DFT results

We ran DFT (PBEsol) on Au5Ga [R32] (+1% biaxial strain in the (11-20) plane) and found that its perpendicular strain ε_⊥ along the (11-20) normal is -1.597 %. When BaAl2 [Fd-3m] is calculated with PW91, the average DOS within approximately ±0.2 eV of the Fermi level is 0.548 states/eV per atom.